Simulation summary

trigonal InAl4BAs6 (space group P3m1), substitutional germanium on the arsenic site (Ge(As)) (site 4 of 6), on 1 of 24 sublattice sites / PBEsol (remark: doubtful: the moment doesn't fit the electron count, so bands are partly filled on this k-mesh) / total spin magnetic moment of the cell: 0.586 μB / largest single-site spin moment (m_max): 0.034 μB
orthorhombic Cs2GeP2 (space group Ibam), neutral native cesium interstitial (Cs(i)), 30-atom supercell / HSE06 / calculated maximum bandgap in the neighbourhood of the Fermi energy: 1.782 eV / calculated energy gap between occupied and unoccupied states: 0.000 eV